| Compound | Space group | System | Theory | (S²σ)_max for hole doping (CRTA, τ = 10 fs, T = 600 K) [μW/(cm K²)] | p-type PF_max (best axis, 600 K, τ = 10 fs) [μW/(cm K²)] | Ratio of the maximum p-type power factor along the best axis to the worst-axis power factor at the same carrier concentration and 600 K |
|---|---|---|---|---|---|---|
| Na$_{3}$P | P2$_{1}$3 | temperature: 600, bands: hse06, doping: 21 | Boltzmann transport at a constant relaxation time (r2SCAN's bands fitted to HSE06's, with spin-orbit coupling) | 73.3 | 73.3 | 1.0 |
| As$_{2}$S$_{3}$ | R3c | temperature: 600, bands: hse06, doping: 21 | Boltzmann transport at a constant relaxation time (r2SCAN's bands fitted to HSE06's, with spin-orbit coupling) | 8.6 | 12.4 | 1.9 |
| Cu$_{2}$CdSiS$_{4}$ | I$\bar{4}$2m | temperature: 600, bands: hse06, doping: 21 | Boltzmann transport at a constant relaxation time (r2SCAN's bands fitted to HSE06's, with spin-orbit coupling) | 71.5 | 80.6 | 1.5 |